First-principles data

According to r2SCAN meta-GGA, VFe4 in I4/mmm, no. 139 (remark: doubtful; without LO-TO splitting) has a highest zone-center phonon frequency of 310 cm⁻¹. According to DFT-LDA, HfTa2Nb2 in C2/m, no. 12 (lattice parameters set to TiTa2Nb2 values) has a calculated band gap of 0.00 eV.